First-principles data

Formula, Case, Functional, Remark, IR intensity per cell from the dynamic dipole normal to the surface [km/mol]
hydroxylated m-HfO2(001) surface at a bridging OH coverage of 7.6 nm⁻², "band of the bend of OH bonded to two Hf (the highest in wavenumber of 3 such; one mode per cell) at the reacting site after the step O-H* + O-MoO2Cl* → (O)2MoO2* + HCl (earlier: MoO2Cl2 binds at O-H and loses Cl as HCl), 1.1 nm² surface cell", PBEsol, not checked against measurements; the product may have lower forms, 0.0
H-terminated Si(111) (one H per surface Si atom), "band of the bend of SiH bonded to three Si (8 modes per cell) at the reacting site after the step Si-H* + SiMe3(NMe2) → Si-SiMe3* + HNMe2, 1.2 nm² surface cell", PBEsol, not checked against measurements; the product may have lower forms, 4.5